Simulation summary

Calculations on Fe incorporated on the Ga sublattice in ZnGaInO4 [P2/m, no. 10] (Ga and Zn ordered in rows, charge +1, spin 2, about Cs symmetry, nucleus: Fe with 5 O at 1.81 to 1.98 Å, part of the defect and with the most spin) with DD-PBE0 on HSE06 geometries (remark: transition-metal guests' couplings missed their lab check; the orbital term is left out, and may be large) yield an A_iso(⁵⁷Fe) of -17.1 MHz and an anisotropic ⁵⁷Fe hyperfine coupling constant b (A∥ = a + 2b) of -3.60 MHz.

With DD-PBE0 on HSE06 geometries, we obtain for Fe incorporated on the Zr sublattice in baddeleyite (ZrO2) (charge -1, spin 5/2, about C1 symmetry, nucleus: Fe with 6 O at 1.96 to 2.34 Å, part of the defect and with the most spin) (remark: transition-metal guests' couplings missed their lab check; the orbital term is left out, and may be large) an A_iso(⁵⁷Fe) of -20.5 MHz and an anisotropic ⁵⁷Fe hyperfine coupling constant b (A∥ = a + 2b) of 0.10 MHz.

With PBEsol on HSE06 geometries, we obtain for Fe on Ga's site next to a vacancy of N in wurtzite GaN [P63mc] (charge +1, spin 5/2, about Cs symmetry, nucleus: Fe with 3 N at 1.93 to 1.94 Å, part of the defect and with the most spin) (remark: transition-metal guests' couplings missed their lab check; the orbital term is left out, and may be large) an A_iso(⁵⁷Fe) of -6.76 MHz and an anisotropic ⁵⁷Fe hyperfine coupling constant b (A∥ = a + 2b) of -0.96 MHz.

With r2SCAN on HSE06 geometries, we obtain for interstitial Fe in baddeleyite-type HfO2 (charge +1, spin 3/2, about Ci symmetry, nucleus: Fe with 4 O at 2.01 to 2.04 Å and 2 Hf at 2.48 Å, part of the defect and with the most spin) (remark: transition-metal guests' couplings missed their lab check; the orbital term is left out, and may be large) an A_iso(⁵⁷Fe) of -15.6 MHz and an anisotropic ⁵⁷Fe hyperfine coupling constant b (A∥ = a + 2b) of -7.89 MHz.

Calculations on Fe incorporated on the Al sublattice in alpha-Al2O3 [R-3c, no. 167] (charge +2, spin 3/2, about C3 symmetry, nucleus: Fe with 6 O at 1.80 to 1.91 Å, part of the defect and with the most spin) with PBEsol on HSE06 geometries (remark: transition-metal guests' couplings missed their lab check; the orbital term is left out, and may be large) yield an A_iso(⁵⁷Fe) of -13.1 MHz and an anisotropic ⁵⁷Fe hyperfine coupling constant b (A∥ = a + 2b) of 0.12 MHz.

With PBEsol on HSE06 geometries, we obtain for Fe incorporated on the Sn sublattice in rutile SnO2 (charge +1, spin 3/2, about D2h symmetry, nucleus: Fe with 6 O at 1.90 to 1.93 Å, part of the defect and with the most spin) (remark: transition-metal guests' couplings missed their lab check; the ground state is unsure; the orbital term is left out, and may be large) an A_iso(⁵⁷Fe) of -13.6 MHz and an anisotropic ⁵⁷Fe hyperfine coupling constant b (A∥ = a + 2b) of 0.74 MHz.

Calculations on Fe incorporated on the Ga sublattice in beta-Ga2O3 (charge 0, spin 5/2, on the Ga site with 6 O at a mean 2.00 Å, about Cs symmetry, nucleus: Fe with 6 O at 1.96 to 2.12 Å, part of the defect and with the most spin) with PBEsol on HSE06 geometries (remark: transition-metal guests' couplings missed their lab check; the orbital term is left out, and may be large) yield an A_iso(⁵⁷Fe) of -16.4 MHz and an anisotropic ⁵⁷Fe hyperfine coupling constant b (A∥ = a + 2b) of 0.15 MHz.

Calculations on Fe on Hf's site in HfZrO4 [Pc] (polar orthorhombic phase, Hf and Zr in alternate (001) planes, charge 0, spin 3, about C1 symmetry, nucleus: Fe with 6 O at 2.03 to 2.09 Å, part of the defect and with the most spin) with DD-PBE0 on HSE06 geometries (remark: transition-metal guests' couplings missed their lab check; a lower, rearranged state exists; the orbital term is left out, and may be large) yield an A_iso(⁵⁷Fe) of -17.6 MHz and an anisotropic ⁵⁷Fe hyperfine coupling constant b (A∥ = a + 2b) of 0.07 MHz.

Calculations on a pair made of a substitutional B atom and interstitial Fe in diamond cubic Si (charge +1, spin 2, about Cs symmetry, nucleus: Fe with 1 B at 2.17 Å and 9 Si at 2.44 to 2.87 Å, part of the defect and with the most spin) with hybrid DFT (HSE06) (remark: transition-metal guests' couplings missed their lab check; the orbital term is left out, and may be large) yield an A_iso(⁵⁷Fe) of -13.0 MHz and an anisotropic ⁵⁷Fe hyperfine coupling constant b (A∥ = a + 2b) of 3.22 MHz.

With hybrid DFT (HSE06), we obtain for Fe incorporated on the Ti sublattice in anatase (TiO2) (charge +2, spin 2, about Cs symmetry, nucleus: Fe with 6 O at 1.78 to 1.90 Å, part of the defect and with the most spin) (remark: transition-metal guests' couplings missed their lab check; a lower, rearranged state exists; the orbital term is left out, and may be large) an A_iso(⁵⁷Fe) of -11.9 MHz and an anisotropic ⁵⁷Fe hyperfine coupling constant b (A∥ = a + 2b) of 0.53 MHz.

With DD-PBE0 on HSE06 geometries, we obtain for interstitial Fe in 4H-SiC [P6_3mc, no. 186] (4H polytype, charge -1, spin 1/2, about C1 symmetry, nucleus: Fe with 4 C at 1.98 to 2.02 Å and 6 Si at 2.19 to 2.27 Å, part of the defect and with the most spin) (remark: transition-metal guests' couplings missed their lab check; the orbital term is left out, and may be large) an A_iso(⁵⁷Fe) of -13.7 MHz and an anisotropic ⁵⁷Fe hyperfine coupling constant b (A∥ = a + 2b) of 13.5 MHz.

With hybrid DFT (HSE06), we obtain for Fe incorporated on the Si sublattice in Si2N2O [Cmc2_1, no. 36] (charge +1, spin 3/2, about C1 symmetry, nucleus: Fe with 1 O at 1.74 Å and 3 N at 1.79 to 1.80 Å, part of the defect and with the most spin) (remark: transition-metal guests' couplings missed their lab check; the ground state is unsure; the orbital term is left out, and may be large) an A_iso(⁵⁷Fe) of -13.6 MHz and an anisotropic ⁵⁷Fe hyperfine coupling constant b (A∥ = a + 2b) of -1.86 MHz.

With DD-PBE0 on HSE06 geometries, we obtain for Fe incorporated on the Si sublattice in low quartz (SiO2) (charge 0, spin 2, about C2 symmetry, nucleus: Fe with 4 O at 1.74 to 1.76 Å, part of the defect and with the most spin) (remark: transition-metal guests' couplings missed their lab check; the orbital term is left out, and may be large) an A_iso(⁵⁷Fe) of -16.9 MHz and an anisotropic ⁵⁷Fe hyperfine coupling constant b (A∥ = a + 2b) of 2.73 MHz.

With PBEsol on HSE06 geometries, we obtain for Fe incorporated on the Si sublattice in beta-Si3N4 (charge +1, spin 5/2, about Cs symmetry, nucleus: Fe with 4 N at 1.84 to 2.00 Å, part of the defect and with the most spin) (remark: transition-metal guests' couplings missed their lab check; a state with opposed spins is lower; not HSE06's ground state; not a gapped ground state in this method; the orbital term is left out, and may be large) an A_iso(⁵⁷Fe) of -7.79 MHz and an anisotropic ⁵⁷Fe hyperfine coupling constant b (A∥ = a + 2b) of -2.80 MHz.

With PBEsol on HSE06 geometries, we obtain for interstitial Fe in zinc blende SiGe (an ordered alloy, charge 0, spin 1, about Td symmetry, nucleus: Fe with 4 Si at 2.41 to 2.42 Å and 6 Ge at 2.80 to 2.81 Å, part of the defect and with the most spin) (remark: transition-metal guests' couplings missed their lab check; the orbital term is left out, and may be large) an A_iso(⁵⁷Fe) of -14.9 MHz and an anisotropic ⁵⁷Fe hyperfine coupling constant b (A∥ = a + 2b) of 0.00 MHz.

Calculations on Fe on In's site in bixbyite In2O3 [Ia-3] (charge 0, spin 5/2, on the In site with 6 O at a mean 2.19 Å, about C2 symmetry, nucleus: Fe with 6 O at 2.02 to 2.16 Å, part of the defect and with the most spin) with r2SCAN on HSE06 geometries (remark: transition-metal guests' couplings missed their lab check; the orbital term is left out, and may be large) yield an A_iso(⁵⁷Fe) of -16.4 MHz and an anisotropic ⁵⁷Fe hyperfine coupling constant b (A∥ = a + 2b) of -0.01 MHz.